low-cristobalite SiO₂(101) carrying 4.9 single (Q³) SiOH groups per 100 Å², reaction O-SnCl3* + H2O → O-SnCl2(OH)* + HCl (co-reactant's ligand exchange; following O-H* + SnCl4 → O-SnCl3* + HCl; the grafted Sn is bonded to one O of the surface), lateral cell size 1.63 nm²; transition-state theory on RPBE//r2SCAN+rVV10 (remark: r2SCAN+rVV10 missed its lab check on barriers); log10 of the pseudo-first-order rate constant (s⁻¹) for reaction of a free site with the gas at 1 Torr and 200 °C -0.7; log10 of the pseudo-first-order rate constant (s⁻¹) for reaction of a free site with the gas at 1 Torr and 300 °C -0.3; log10 of the pseudo-first-order rate constant (s⁻¹) for reaction of a free site with the gas at 1 Torr and 400 °C -0.1; base-10 logarithm of the forward reaction rate constant (s⁻¹) from the adsorbed complex at 100 °C 2.0; base-10 logarithm of the forward reaction rate constant (s⁻¹) from the adsorbed complex at 200 °C 4.1; base-10 logarithm of the forward reaction rate constant (s⁻¹) from the adsorbed complex at 300 °C 5.5